Computed values

crystal & system & theory & remark & result \\
\hline
In$_{2}$O$_{3}$ in the amorphous phase & In atom (neighbours O at 2.03, 2.05, 2.06 and 2.12 Å; nearest metal In at 3.33 Å; 2.32 Å from the defect) at an O vacancy (charge +2; the missing O was bonded to 4 In; nearest metals In at 2.2 Å, In at 2.3 Å, In at 2.3 Å, In at 2.7 Å and In at 3.6 Å) & LAK on r2SCAN geometries & such values missed their lab check, which had only other elements; a learned potential made the glass; includes a lasting rearrangement of the glass & ¹¹⁵In NMR quadrupolar coupling parameter C_Q 165 MHz; asymmetry η$_{Q}$ of the quadrupole coupling tensor 0.24 \\
reduced-density amorphous InGaZnO$_{4}$ (ρ = 5.53 g cm⁻³) & In atom (bonded to 6 O at 2.12 to 2.23 Å), pristine structure from quench run 5 & r2SCAN with semicore states & such values missed their lab check, which had only other elements; a learned potential made the glass & ¹¹⁵In NMR quadrupolar coupling parameter C_Q 155 MHz \\